[DFT-r2SCAN] cubic Co7Fe9 (Pm-3m): magnetic polarization J = 2.45 T, spin polarization at the Fermi level = 27 %